Computed values

When the reaction NH2(surface) + HBr(g) → Br(surface) + NH3(g) on GaN(10-10) with one NH$_2$ on each top Ga and one H on each top N, after 1.0 NH$_2$ per nm² are replaced by Br (A = 0.99 nm² per surface cell) is calculated with RPBE//r²SCAN+rVV10 (remark: not checked against measurements), the ΔE$_r$ averaged over coverage from 0 to this value is -1.08 eV.